First-principles data

Calculations on the (11-20) surface of MgZnO2 in R3m (6.5 Å film) with r2SCAN yield an ionization energy of 5.9 eV.